DFT (PBEsol) predicts that the neutral point defect V_Ba in BaPdTe (space group P63/mmc) (24-atom simulation cell, with respect to the elemental phases) has a formation energy of 3.71 eV.